First-principles data

When a sheet of C (Fmmm) (4-layer stack) is calculated with rev-vdW-DF2, the mean nearest-neighbor separation is 1.424 Å, the thickness d from the bottommost to the topmost atom is 10.12 Å and the mean layer spacing is 3.374 Å.
When a neutral vacancy on the niobium sublattice (V(Nb)) in NbWS4 (P-6m2) (24 atoms per supercell, pure elements as reference) is calculated with PBE+D3(BJ), the formation enthalpy is 5.72 eV.
We ran PBEsol on the (11-20) Zn2AsI surface (P3m1) (film 8.3 angstroms in thickness) and found that its CBM depth below vacuum is 3.62 eV.
We ran PBEsol on the (11-20) HgZnSSe surface (P3m1) (film 10.1 angstroms in thickness) and found that its calculated electronic band gap is 1.05 eV.